formula	space group	functional	cell volume per atom [Å^3/atom]
Ca5PdGa2	I4/mcm, tetragonal	r2SCAN meta-GGA	28.0
Mg3Cu3Ga8	Immm, orthorhombic	r2SCAN meta-GGA	16.3
Mg2AtBr3	P-3m1, trigonal	r2SCAN+rVV10	29.7
Tl2UPuSe4	P2/m, monoclinic	r2SCAN+rVV10	30.0